Calculated properties

* HfZrO4 (HZO) (Pc), H-C pair (H_i–C_O), O site, 2 Hf + 1 Zr neighbours at a mean 2.11 Å, net moment 1 μB at charge 0 and 0 μB at charge -1, metastable form at charge -1: HSE06 + one-dimensional multiphonon theory (remark: one charge is never the lowest (negative U); the host also self-traps holes; from an extrapolated curve; other routes probably dominate; depends on where the coupling is taken; such values missed their lab check badly, and real capture can be far faster) direct MPE hole capture cross section at 300 K (initial charge -1) 1.8e-19 cm², direct MPE hole capture cross section at 150 K (initial charge -1) 3.8e-20 cm², direct MPE hole capture cross section at 450 K (initial charge -1) 1.4e-18 cm², direct multiphonon rate coefficient for hole capture at T = 300 K into the defect with initial charge q = -1 1.3e-12 cm³/s, activation energy of the hole capture cross section near 300 K for charge state -1 0.10 eV
* indium zinc oxide (amorphous, 1 In per 2 Zn), O atom (bonded to 4 Zn; 2.65 Å from the defect) at an O vacancy (charge +2; the missing O was bonded to 2 In and 2 Zn; nearest metals In at 2.4 Å, In at 2.4 Å, Zn at 2.5 Å, Zn at 2.5 Å and Zn at 2.8 Å): DFT (r2SCAN) (remark: not checked against measurements; a learned potential made the glass; includes a lasting rearrangement of the glass; without the cell's charged background, about 0.2 eV higher per unit of positive charge; with the core hole its sign may differ) initial-state O 1s core-level binding energy shift relative to the O average in the defect-free film 0.22 eV, defect-induced initial-state shift in the O 1s binding energy of the same atom 0.34 eV
* C (Fd-3m), Al on C's site next to Sn on C's site, charge 0, spin 1/2, about Cs symmetry, nucleus: C with 4 C at 1.48 to 1.59 Å, 2.3 Å from the atom with the most spin, mean of 2 alike: hybrid DFT (HSE06) ¹³C isotropic hyperfine parameter a_iso 33.3 MHz, dipolar part of the ¹³C hyperfine interaction, (A∥ − A_iso)/2 1.88 MHz, atomic spin population (Voronoi partitioning) 0.020 electrons, N_s↑ − N_s↓ in the atom's PAW sphere 0.005 electrons, PAW-sphere p spin population of the atom 0.008 electrons
* reactant adduct in the vapor-phase protolysis step Sc(OH)Br2 + H2O → Sc(OH)2Br + HBr, S = 0: PBE0-D3(BJ)//ωB97X-D3(BJ) (remark: not checked against measurements) enthalpy at 298 K with respect to the infinitely separated reactants -111.0 kJ mol⁻¹
* alpha-Al2O3 (R-3c), C on O's site next to interstitial Cu, charge 0, spin 1/2, about C1 symmetry, nucleus: Al with 5 O at 1.87 to 2.04 Å and 1 C at 1.97 Å, 3.55 Å from the atom with the most spin: hybrid DFT (HSE06) (remark: the isotropic part lacks core polarization) ²⁷Al Fermi contact coupling A_iso 42.2 MHz, ²⁷Al dipolar hyperfine coupling b (A_∥ = a_iso + 2b) 3.91 MHz
* bromellite (beryllium oxide), vacancy-Li pair (v_Be–Li_Be), ground-state structure at each charge state q: hybrid DFT (HSE06) (remark: the pair may not be bound; not checked against measurements) lowest of the three principal elastic dipole components, charge -2, Fermi level pinned to the VBM (positive = lattice dilation) -1.1 eV, median eigenvalue of P_ij for q = -2 and E_F = E_v (positive = lattice expansion) 20.4 eV, largest principal value of the elastic dipole tensor in charge state -2 with the Fermi level at the VBM (positive for lattice expansion) 20.5 eV
* 5-atom Re nanocluster on bare Si-Co-Si-terminated CoSi2(111), lowest-energy non-flat-lying structure: r2SCAN+rVV10 shortest Re-Re bond length in the cluster 2.46 Å, closest contact with a surface Si atom 2.36 Å, overall charge state of the cluster from Bader charge analysis -0.33 e, sum of the Hirshfeld spin moments of the cluster atoms 1.7 μ_B, cluster adhesion energy referenced to the unrelaxed gas-phase cluster in its supported shape (positive means bound) 18.59 eV
* wurtzite GaN (P63mc), Al on Ga's site next to F on N's site, charge +1, spin 1/2, about Cs symmetry, nucleus: Ga with 4 N at 1.94 to 1.95 Å, 3.13 Å from the atom with the most spin, mean of 2 alike: PBEsol on HSE06 geometries (remark: this charge is never the stable one; the sign means little, as η is near 1) nuclear quadrupole coupling constant (NQCC) of gallium-69 -3.71 MHz
* solid Ru(C17H29)(CO)2H (C17H29 has SMILES CC(C)c1c[c-](C(C)C)c(C(C)C)c1C(C)C), molecular crystal, sp. gr. C2/c, Z_prim = 4, one ordered configuration of the disordered crystal: rev-vdW-DF2 (remark: this method missed its lab check on differences between like compounds) ZPE correction to the sublimation energy -3.3 kJ mol⁻¹
* SiO2 on 4H-SiC(1-100), C atom (bonded to 1 H at 1.10 Å and 3 Si at 1.89 Å; bonded to the added H; 3.0 Å into the 4H-SiC from the interface) at interstitial H (charge +1; 2.1 Å into the 4H-SiC from the interface) in a stack: HSE06 ΔSCF (remark: atoms' shifts narrowly missed their lab check; one small model of the interface) C 1s binding energy minus its average over interior sites of the 4H-SiC without the defect 1.31 eV
* bixbyite yttrium oxide, F-Ca pair (F_O–Ca_Y), charge -1, spin 1/2, on the Y site with 6 O at a mean 2.28 Å, about C1 symmetry, nucleus: O with 4 Y at 2.21 to 2.30 Å, 4.55 Å from the atom with the most spin: DD-PBE0 on HSE06 geometries (remark: the sign means little, as η is near 1) ¹⁷O quadrupole coupling constant -1.08 MHz
* Ge (germanium), substitutional Cr, at the measured lattice, charge 0, spin 1, about Td symmetry, nucleus: Ge with 4 Ge at 2.45 Å, 6.21 Å from the atom with the most spin, mean of 12 alike: r2SCAN on HSE06 geometries (remark: may be spin-contaminated) atomic spin population (Voronoi partitioning) -0.015 electrons
* β-gallium oxide, H-Ca pair (H_i–Ca_Ga), charge 0, on the Ga site with 6 O at 1.94 to 2.07 Å, atom: O with 2 Ga at 1.79 to 1.80 Å and 1 Ca at 2.15 Å, 2.2 Å from the defect: r2SCAN ΔSCF (remark: such values missed their lab check) ΔE_B(O 1s) relative to the same site in the perfect lattice -0.73 eV, O 1s core-level shift with respect to the site-averaged pristine bulk value -0.61 eV, O 1s initial-state CLS vs. the equivalent site in defect-free bulk -0.86 eV, core-hole screening component of the oxygen 1s XPS chemical shift vs. the same crystallographic site in the defect-free crystal 0.13 eV
* oxidation of the Si-Si bond of SiH(SiH3)F-SiH3 (Si cluster model) by H2O2(aq) with F⁻(aq), 3 additional explicit water molecules, 1 M preassociated etchant, stepwise oxidation: DLPNO-CCSD(T)/CBS//B3LYP-D4 plus ωB97M-V/SMD solvation (remark: this method missed its lab check; no saddle was found, so a constrained structure stands in for it) free energy of TS1 (Si–O formation with H transfer) relative to the isolated reactants at 25 °C 42.2 kJ mol⁻¹
* MgO (magnesium oxide), Os-for-Mg substitution, charge 0, atom: O with 5 Mg at 2.05 to 2.10 Å and 1 Os at 2.18 Å, 2.2 Å from the defect: r2SCAN ΔSCF (remark: such values missed their lab check) O 1s core-level binding energy shift from the defect-free crystal 0.17 eV, initial-state contribution to the O 1s core-level shift relative to the perfect crystal 0.47 eV, core-hole screening component of the oxygen 1s XPS chemical shift vs. the defect-free crystal -0.30 eV
* Si0.5Ge0.5(100)-(2×1), with one Cl on each dimer atom, etch step (*Ge)(*Si)GeCl2 + Cl(g) → (*Ge)GeCl3 + *Si• (Cl• breaking the Ge-Si back bond, from the Ge side; once the site has reacted with 1 Cl2), at a site where one Ge atom starts bonded to Cl at 2.18, Cl at 2.27, Si at 2.44, Ge at 2.53 Å, 1.22 nm² cell: transition-state theory on RPBE//r2SCAN+rVV10 (remark: r2SCAN+rVV10 missed its lab check on barriers; includes the strain of a crowded layer; one random arrangement of the alloy; semilocal DFT tends to lower or remove radicals' barriers; the path was followed in a higher electronic state; the saddle may be that of another motion) log10 of the surface reaction rate constant in s⁻¹ at 25 °C, from the adsorbed state 2.4, log10 of the surface reaction rate constant in s⁻¹ at 250 °C, from the adsorbed state 6.7
* Ni3Sn4 (C2/m), Ni3Sn4-type structure, axes b < c < a, β = 105°, in tension along [100], other stresses relaxed: DFT (PBEsol) true tensile stress at 12.5% strain 12.1 GPa, true tensile stress at 13.1% strain 12.0 GPa, true tensile stress at 13.8% strain 8.93 GPa, true tensile stress at 15% strain 8.39 GPa
* Al(C2H5)2(Cp)* → Al(C2H5)(Cp)* + C2H5* on the Al/Sc-terminated Al3Sc(111) surface: harmonic transition-state theory on rev-vdW-DF2 (remark: this method missed its lab check on barriers; an adsorbate's ring lies on the surface, and has nearly left its metal) decadic logarithm of the forward rate coefficient in s⁻¹ at 200 °C 8.2, decadic logarithm of the forward rate coefficient in s⁻¹ at 300 °C 9.1, decadic logarithm of the forward rate coefficient in s⁻¹ at 400 °C 9.7
* monoclinic zirconia, Pb-for-Zr substitution, spin-polarized, total moment 1 μB at charge state -1 and 0 μB at charge state -2: hybrid DFT (HSE06) (remark: one charge is never the lowest (negative U); the host also self-traps holes; such barriers missed their lab check, and real ones can be far lower) classical thermal barrier for hole capture from the 1D configuration-coordinate model, starting charge state -2 1.14 eV, activation barrier for capture of a hole at charge -2, Marcus model 0.87 eV
* Q³ α-cristobalite SiO2(101) surface (4.9 SiOH nm⁻²), band of the bend of OH bonded to Si (mixed with the Si-O stretch of OH bonded to Si; motion of the slab's own bonds; the lower in wavenumber of 2 such; one mode per cell) at the reacting site after the step O-SiMe3* + Sn(NMe2)4 → O-Sn(NMe2)3* + SiMe3(NMe2) (earlier: SiMe3(NMe2) binds at O-H and loses NMe2 as HNMe2), in-plane cell area of 1.6 nm²: rev-vdW-DF2 (remark: such values missed their lab check in r2SCAN+rVV10; the product may have lower forms) harmonic vibrational wavenumber ν̃ 969 cm-1
* tetragonal IrO2 (iridium oxide) (P42/mnm), rutile type, shear system (001)[010], other stress components held at zero: RPBE (remark: past the peak, where the crystal may have given way) true shear stress at a shear strain of 38.5% 31.0 GPa
* hydroxylated monoclinic HfO2 (-111) with terminal and bridging OH densities of 2.3 and 2.3 nm⁻² respectively, reaction O-H* + O-SiH3* → (O)2SiH2* + H2 (later ligand exchange; following O-H* + SiH3(NiPr2) → O-SiH3* + HNiPr2; the grafted Si is bonded to two O of the surface), in-plane supercell area of 1.31 nm²: RPBE//r2SCAN+rVV10 (remark: r2SCAN+rVV10 missed its lab check on barriers; a higher saddle may lie on the way; the saddle covers only a later part of the step; the saddle covers only part of the step) E(TS) − E(adsorbed products) 0.22 eV
* capacitor at V = 0 (film: wurtzite Al0.86Sc0.14N (0001), both electrodes: NbN (111) with Nb termination), 8 cation layers thick, ordered alloy with minority cations in zigzag chains, rock-salt NbN strained to match the film, abrupt interfaces, single domain: spin-polarized r2SCAN+rVV10 on geometries relaxed without spin (remark: the same calculation in HSE06 missed its lab check) n-type Schottky barrier with polarisation pointing away from the interface 1.07 eV, conduction-band offset from the electrode Fermi level (P toward the interface) 2.08 eV, hole injection barrier at the electrode from which the polarization points away 2.89 eV, hole SBH at the interface on the head side of the polarization vector 1.88 eV
* gas-phase dissociation Hf(GeH3)(NMe2)3⁺ → Hf(GeH3)(NMe2)2 + NMe2⁺ (rearranged): ωB97M-V//ωB97X-D3(BJ) (remark: not checked against measurements) energy of dissociation at 0 K 2.55 eV
* CH2CH2I on Mo(110) with 2.9 preadsorbed (CH3)3CN per nm², in-plane cell area 1.75 nm²: rev-vdW-DF2 (remark: an adsorbed state may be short-lived) Bader net charge Q_ads -0.69 e, ΔΦ (after minus before adsorption) 0.43 eV, highest adsorbate normal-mode frequency (harmonic approximation) 3134 cm-1
* periodic bulk crystal of SnO2 (P42/mnm), etch reaction SnO2(s) + 4 CH3SH(g) → Sn(SCH3)4(g) + 2 H2O(g): ωB97M-V//r2SCAN+rVV10 (remark: only r2SCAN+rVV10 has a lab check's verdict) overall reaction energy, normalised to the number of atoms removed 0.34 eV
* amorphous In-Zn oxide (In:Zn = 1:3), O atom (bonded to 1 In and 3 Zn; 3.53 Å from the defect) at an O vacancy (charge +2; the missing O was bonded to 1 In and 3 Zn; nearest metals Zn at 2.3 Å, Zn at 2.3 Å, Zn at 2.5 Å, In at 2.5 Å and Zn at 3.1 Å): LAK on r2SCAN geometries (remark: such values missed their lab check; a learned potential made the glass; includes a lasting rearrangement of the glass) C_Q(¹⁷O) -2.86 MHz
* GaAlAs2 (P-4m2) with a substitutional Mg concentration of 6.8×10²⁰/cm³ (6.25% of Al lattice sites), ordered alloy, periodically repeated neutral dopants, lattice constants fixed at the undoped r2SCAN values, no SOC: TASK on r2SCAN geometries (remark: the same calculation in HSE06 missed its lab check) hole effective mass from the plasma frequency 0.501 m_e, unscreened plasma energy ħω_p 1.37 eV
* zinc-blende InP (F-43m), Mg on In's site next to interstitial H, in its lowest form at each charge: DD-r2SCAN relaxation volume in charge state 0 8.5 Å³, rate of change of formation energy with (001) in-plane biaxial tensile strain at charge 0 -34 meV/%, strain sensitivity of the defect formation energy under [110] uniaxial tensile stress, signed minimum over orientations (q = 0) -19 meV/%, strain derivative of the defect formation energy for uniaxial stress along [110] (tensile strain positive), charge state 0, maximum over defect orientations -15 meV/%
* the aqueous cleavage of the Si-C bond of SiF3-C6H5 (a cluster model of a low-k film, as made or after a plasma) by acid hydrolysis with H3O⁺, 3 further explicit waters, etchant at 1 mol/L, associative path: PBE0-D3(BJ)/SMD//B3LYP-D4 (remark: this method missed its lab check; the change with temperature is unreliable; probably too high, as the hydronium must stay beside the bond) log₁₀(k_TST/s⁻¹) per bond (80 °C, [etchant] = 1 M) -9.8, log₁₀(k_TST/s⁻¹) per bond (160 °C, [etchant] = 1 M) -7.6
* hexagonal TaSi2 (tantalum disilicide) (P6222), vacancy-assisted Sn migration, substitutional on the Si site, paired with V_Si: PBEsol on r2SCAN geometries (remark: not checked against measurements) solute–vacancy binding energy (positive = attractive) 0.44 eV
* amorphous In-Ga-Zn-O (In:Ga:Zn = 3:1:2), Ga atom (bonded to 4 O; 3.80 Å from the defect) at an O vacancy with one H 4.4 Å away (charge -1; as H on metal; the missing O was bonded to 3 In; the metals nearest to the vacant site are In at 1.5 Å, In at 2.2 Å, Ga at 2.5 Å, In at 2.7 Å and In at 3.5 Å): DFT (r2SCAN) (remark: such values missed their lab check; a learned potential made the glass; it may ionize in a larger cell; metals trap two of the electrons, and in HSE06 such forms are almost never as stable as charge +1; includes a lasting rearrangement of the glass; the sign means little, as η is near 1) ⁷¹Ga quadrupole coupling constant (C_Q) 17.6 MHz, asymmetry η_Q of the quadrupole coupling tensor 1